DFT results

Calculations on a surface W atom (bonded to H and 10 W; level with the adsorbate-free surface's top heavy atom; one of 6 alike) beside reacted AsH3 (split into As (on W) and 3 × H (on W)) on pristine W(110) (surface concentration Γ = 0.88 nm⁻²) with PBEsol ΔSCF on r2SCAN+rVV10 geometries (remark: its lab check passed, but had no case like this; other products may be lower) yield a W 4f7/2 BE (vs. EF, one-point calibration to experiment) of 31.19 eV and a W 4f7/2 binding energy shift relative to the substrate peak of -0.20 eV.